First-principles data

According to SevenNet-0 (machine-learned potential), the (100) surface of magnesium zinc selenide MgZnSe2 (Pmn21, no. 31) (t_film = 4.1 Å) has a γ_surf of 0.31 J/m^2.
According to GGA-PBEsol, the (110) surface of TiRu2Si (Fm-3m) (14.7 Å film) has a γ_surf of 2.77 J/m^2.
At the r²SCAN level, the intermetallic CePdIn4 (110) surface (Cmcm, no. 63) (t_film = 4.4 Å) shows a γ_surf of 0.90 J/m^2.
According to r²SCAN, the (001) surface of zirconium titanium nitride Zr2Ti2N3 (C2/m, no. 12) (t_film = 5.1 Å) has a γ_surf of 2.15 J/m^2.
At the PET-MAD-S 1.6 (machine-learned potential) level, the (10-10) surface of tantalum molybdenum nitride TaMo2N3 (P-31m, no. 162) (t_film = 12.9 Å) shows a γ_surf of 2.63 J/m^2.
At the r²SCAN level, the intermetallic MoRh3Zn2 (101) surface (P4/mmm, no. 123) (t_film = 8.2 Å) shows a γ_surf of 2.27 J/m^2.
According to r²SCAN, the intermetallic TaCu2 (11-20) surface (P6/mmm, no. 191) (t_film = 6.3 Å) has a γ_surf of 2.42 J/m^2.
According to BEEF-vdW, the (100) surface of PdAuAg (C2) (4.6 Å film) (remark: doubtful: it includes the strain energy of another functional's geometry) has a γ_surf of 0.93 J/m^2.